Simulation summary

Compound	Space group	Case	Functional	Remark	Result	lab value
polar orthorhombic ZrO2	-	interstitial Mg (Mg_i)	HSE06	the carriers may be the host's own; a lower state may be missing; the host's gap may be too narrow; this method missed its lab check	ε(+2/0) − Ev 4.72 eV; Ec − ε(+2/0) 0.81 eV	-
alpha-quartz SiO2	P3_221	complex formed by a Ga substitutional on Si and interstitial H (Ga_Si–H_i), total magnetization (μB): 1 for q = +1, 0 for q = 0	DD-r²SCAN	-	ε(+1/0) − Ev 1.93 eV; Ec − ε(+1/0) 8.65 eV	-
beta-Si3N4	-	complex formed by a B substitutional on Si and an O substitutional on N (BSi–ON), most stable configuration of each charge state	DD-r²SCAN	the pair may not be bound; its two charges lie on unlike sites or axes; not checked against measurements	ε(0/-2) − Ev 5.80 eV; pressure derivative of the (0/-2) level position above the valence-band maximum -1 meV/GPa; ∂(E_CBM − ε(0/-2))/∂P 15 meV/GPa	-
4H-SiC	P6_3mc	interstitial Co (Co_i)	DD-RSH-CAM	a lower state may be missing; less sure for a partly filled d or f shell; this method missed its lab check	ε(+2/+1) − Ev 0.64 eV; Ec − ε(+2/+1) 2.70 eV; ε(+1/-1) − Ev 3.10 eV; Ec − ε(+1/-1) 0.24 eV	-
wurtzite CdSe	P63mc	F on Se's site	DD-RSH-CAM + a hydrogenic model with r²SCAN's band mass	spin-orbit coupling matters here, and is left out; this method missed its lab check	ε(+1/0) − Ev 2.09 eV; Ec − ε(+1/0) 0.02 eV	-
m-HfO2	-	S substitutional on O (SO), at the O site with 3 Hf neighbors (average distance 2.08 Å), spin moment 0 μB in the +6 charge state and 1 μB in the +5 charge state, with the +5 charge state in a metastable structure	r2SCAN	it has rearranged away from the named sites; the same atoms are lower as another defect; one charge is never the lowest (negative U); an unsure charge correction; this method missed its lab check	ε(+6/+5) − Ev 1.91 eV; Ec − ε(+6/+5) 2.67 eV	-
wurtzite AlN	P63mc	Ni on Al's site, net spin 2 μB at charge +1 and 3 μB at charge 0	HSE06	-	ε(+1/0) − Ev 0.19 eV; Ec − ε(+1/0) 5.40 eV	-
Si2CN4	Aea2	Sb substitutional on Si (SbSi)	DD-RSH-CAM	the carriers may be the host's own; a charge may not be stable; this method missed its lab check	ε(-1/-2) − Ev 6.36 eV; Ec − ε(-1/-2) 1.11 eV	-
intralayer S interstitial in free-standing monolayer 2H-MoS2	-	-	r²SCAN+rVV10 + SOC	the same atoms are lower as another defect; such values missed their lab check	ε(+2/+1) − Ev -0.26 eV; Ec − ε(+2/+1) 1.99 eV; (+2/+1) charge transition level relative to the vacuum level -6.38 eV; ε(+1/0) − Ev 0.39 eV; Ec − ε(+1/0) 1.34 eV; (+1/0) charge transition level relative to the vacuum level -5.73 eV	-
tetragonal MgF2	-	interstitial P (P_i)	r²SCAN with HSE06 band edges	a lower state may be missing; a charge may not be stable; the host's gap may be too narrow	ε(-1/-2) − Ev 8.08 eV; Ec − ε(-1/-2) 1.38 eV	-
diamond cubic Si	-	interstitial W (W_i), total magnetization (μB): 1 for q = +1, 0 for q = 0	r2SCAN	this method missed its lab check	ε(+1/0) − Ev 0.12 eV; Ec − ε(+1/0) 0.65 eV	Si (Fd-3m): defect level above the valence band = 0.4 eV (for W, donor, probably interstitial), defect level above the valence band = 0.4 eV (for W, donor, interstitial W, DLTS)
diamond (C)	-	interstitial Na (Na_i)	G₀W₀@r²SCAN + r²SCAN relaxation energies	the carriers may be the host's own; a lower state may be missing; the host's gap may be too narrow; not converged with the cell's size; not checked against measurements	ε(+1/0) − Ev 4.31 eV	-